First-principles data

- Mo (Im-3m), N-P pair (interstitial N and P on Mo's site), 108-site supercell: DFT (r2SCAN) N–P distance in the lowest-energy configuration found 1.73 Å